Simulation summary

| Crystal | System | Theory | Remark | Result |
|---|---|---|---|---|
| gas-phase reaction SiCl(CH3)3 + cyclo[NHSiH2NHSiH2] → Si(CH3)3(NHSiH2NHSiH2Cl) | second reactant: a molecular model of a silazane ring of two Si; surface modeled: silicon nitride | PW6B95-D3(BJ)//ωB97X-D3(BJ) | not checked against measurements; a structure keeps a stray imaginary mode | Δ‡H at 298 K (singlet PES, referenced to separated reactants) 81.9 kJ mol⁻¹ |
| gas-phase reaction Al(CH3CH(CH2)CH3)2(dmap) → AlH(CH3CH(CH2)CH3)(dmap) + CH3C(CH2)CH3 | dmap: 1-dimethylamino-2-propoxide | optB88-vdW//PBE0-D3(BJ) | the same calculation in ωB97M-V missed its lab check on main-group barriers | ΔH‡ at 298 K for one step 150.7 kJ mol⁻¹ |
| the gas-phase reaction GaH3 → GaH + H2 | - | ωB97M-V//PBE0-D3(BJ) | not checked against measurements | enthalpy of activation, ΔH‡, at T = 298 K for one step 239.9 kJ mol⁻¹; one-step free-energy barrier, ΔG‡, at T = 298 K and p = 1 bar 235 kJ mol⁻¹; one-step free-energy barrier, ΔG‡, at T = 500 K and p = 1 bar 232 kJ mol⁻¹; one-step free-energy barrier, ΔG‡, at T = 700 K and p = 1 bar 228 kJ mol⁻¹ |
| gas-phase reaction Ga(NiPr2)3 → Ga(NHiPr)(NiPr2)2 + propene | - | r2SCAN-D4//PBE0-D3(BJ) | not checked against measurements | enthalpy of activation, ΔH‡, at T = 298 K for one step 254.2 kJ mol⁻¹ |
| gas-phase reaction TiMe4 + HF → TiMe3F + CH4 | - | r2SCAN-D4//PBE0-D3(BJ) | not checked against measurements; the reactants first form a complex; the barrier from the reactants' complex may be much higher | ΔH‡ (298 K), one step, relative to separated reactants -18.4 kJ mol⁻¹ |
| gas-phase protolysis Ru(EtCp)2 + HCOOH → Ru(EtCp)(HCOO) + EtCpH | EtCpH: 1-ethylcyclopentadiene | ωB97M-V//ωB97X-D3(BJ) | this method missed its lab check on activation energies; the saddle lies below the separated products | Δ‡H at 298 K (singlet PES, referenced to separated reactants) 174.1 kJ mol⁻¹ |
| the gas-phase ligand exchange Si(CH3)4 + AlCl3 → SiCl(CH3)3 + Al(CH3)Cl2 | - | ωB97M-V//ωB97X-D3(BJ) | not checked against measurements | Δ‡H at 298 K (singlet PES, referenced to separated reactants) 99.7 kJ mol⁻¹ |
| gas-phase silylation Cu(acac)2 + Si2H6 → Cu(SiH3)(acac) + SiH3OC(CH3)(CHC(CH3)(O)) | acac: acetylacetonate | r2SCAN-D4//ωB97X-D3(BJ) | not checked against measurements | H(TS) − H(separated reactants) at 298 K on the doublet (S = 1/2) surface 107.2 kJ mol⁻¹ |
| oxidative addition RhCl(PF3)(g) + CH3CH2I(g) → Rh(C2H5)ClI(PF3)(g) | - | ωB97M-V//ωB97X-D3(BJ) | this method missed its lab check on activation energies; backside and radical paths weren't searched | Δ‡H at 298 K (singlet PES, referenced to separated reactants) -34.9 kJ mol⁻¹ |
| the gas-phase protolysis CoCp2 + CH3OH → Co(CH3O)Cp + CpH | - | PW6B95-D3(BJ)//ωB97X-D3(BJ) | the same calculation in ωB97M-V missed its lab check on activation energies | H(TS) − H(separated reactants) at 298 K on the doublet (S = 1/2) surface 107.6 kJ mol⁻¹ |
| gas-phase reaction Al(CH3CH(CH2)CH3)2(CH2CHCH2) → AlH(CH3CH(CH2)CH3)(CH2CHCH2) + CH3C(CH2)CH3 | - | ωB97M-V//PBE0-D3(BJ) | this method missed its lab check on main-group barriers; a bond opens before this saddle, over an unknown barrier | ΔH‡ at 298 K for one step 113.2 kJ mol⁻¹ |
| gas-phase reaction SiCl3OH → SiCl2O + HCl | - | optB88-vdW//ωB97M-V | the same calculation in ωB97M-V missed its lab check on main-group barriers; the saddle lies below the separated products | ΔH‡ at 298 K for one step 220.7 kJ mol⁻¹ |
| the gas-phase reaction SbI3 + NH3 → SbI2(NH2) + HI | - | ωB97M-V in PySCF | not checked against measurements; the saddle lies below the separated products; the barrier from the reactants' complex may be much higher | ΔH‡ (298 K), one step, relative to separated reactants 69.9 kJ mol⁻¹ |
| gas-phase reaction SiH2(NHtBu)2 + H2O → SiH(NHtBu)2(OH) + H2 | - | ωB97M(2)//PBE0-D3(BJ) | not checked against measurements; the barrier from the reactants' complex may be much higher | ΔH‡ (298 K), one step, relative to separated reactants 124.2 kJ mol⁻¹ |
| the gas-phase protolysis TiI4 + CH3OH → Ti(CH3O)I3 + HI | - | CCSD(T)//ωB97X-D3(BJ) | the same calculation in ωB97M-V missed its lab check on activation energies; its basis overbinds saddles with such heavy atoms, so the barrier is probably too low | Δ‡H at 298 K (singlet PES, referenced to separated reactants) 26.3 kJ mol⁻¹ |
| vapor-phase abstraction reaction of SiH2I2 with hydrogen atoms producing SiHI2 and H2 | - | PBE0-D3(BJ)//ωB97X-D3(BJ) | the same calculation in ωB97M-V missed its lab check on activation energies | H(TS) − H(separated reactants) at 298 K on the doublet (S = 1/2) surface -3.0 kJ mol⁻¹ |